With DFT-PBEsol, we obtain for the neutral point defect Si_Fe in Heusler FeCo2Si (32-atom cell, from the pure elements) a formation enthalpy of -0.62 eV. Calculations on the neutral point defect Va_Sb (site 3 of 3) in Ga3AlAsSb3 in R3m (under -1.5% of biaxial strain in the (0001) plane (on the ordered crystal's own axes), 32-atom cell, from the pure elements) with PET-MAD-S 1.6 (machine-learned potential) yield a formation enthalpy of 3.27 eV. With PET-OMat-S (machine-learned potential), we obtain for the neutral point defect Sb_Ga in GaAl2Sb3 in P3m1 (24-atom cell, from the pure elements) a formation enthalpy of 1.53 eV. With DFT (LDA), we obtain for the neutral point defect Ag_i in Ca3Ag3P2As in P3 (27-atom cell, from the pure elements) (remark: doubtful: it includes the strain energy of another functional's geometry) a formation enthalpy of 3.20 eV. With SevenNet-0 (machine-learned potential), we obtain for a neutral Ge vacancy in LaAuGe in P63mc (24-atom cell, from the pure elements) a formation enthalpy of 1.49 eV. With SevenNet-l3i5+D3(BJ) (machine-learned potential), we obtain for a neutral S vacancy (site 2 of 3) in Mo2S3Se in P3m1 (24-atom cell, from the pure elements) a formation enthalpy of 3.13 eV. With DFT-r2SCAN, we obtain for the neutral point defect Va_C in SiC in I-4m2 (under -1.2% of biaxial strain in the (001) plane, 32-atom cell, Si-rich) (remark: doubtful: it includes the strain energy of another functional's geometry) a formation enthalpy of 3.97 eV. Calculations on a neutral Sc vacancy (site 1 of 2) in Sc2InAl3N6 in Amm2 (24-atom cell, from the pure elements) with DFT-PBE yield a formation enthalpy of 8.46 eV. Calculations on the neutral point defect Va_Se (site 1 of 5) in W2Mo2S3Se5 in P3m1 (36-atom cell, from the pure elements) with r2SCAN+SOC (remark: doubtful: it includes the strain energy of another functional's geometry) yield a formation enthalpy of 2.99 eV. With DFT (LDA), we obtain for the neutral point defect Va_Si in tetragonal WSi2 (27-atom cell, Si-rich) (remark: doubtful: it includes the strain energy of another functional's geometry) a formation enthalpy of 3.07 eV. Calculations on the neutral point defect Va_Si (site 2 of 3) in Si5C3Ge2 in Cm (30-atom cell, from the pure elements) with DFT-PBEsol (remark: doubtful) yield a formation enthalpy of 0.10 eV. With PET-OMat-S (machine-learned potential), we obtain for the neutral point defect Va_Co in CoNiSi4 in R-3m (24-atom cell, from the pure elements) a formation enthalpy of 2.97 eV. With DFT-PBEsol, we obtain for the neutral point defect Rb_i in rock-salt RbBr (32-atom cell, Br-rich) (remark: doubtful) a formation enthalpy of 5.85 eV. With DFT-PBE, we obtain for the neutral point defect H_i in AlN (48-atom cell, N-rich) a formation enthalpy of 3.78 eV. Calculations on the neutral point defect Ti_Ta in TiTaSi4 in F222 (36-atom cell, from the pure elements) with WC (remark: doubtful: it includes the strain energy of another functional's geometry) yield a formation enthalpy of -0.33 eV. Calculations on the neutral point defect H_i in Al3BN4 in P-42m (under +2.4% of biaxial strain in the (001) plane, 32-atom cell, from the pure elements) with MACE-MPA-0+D3(BJ) (machine-learned potential) yield a formation enthalpy of 0.21 eV.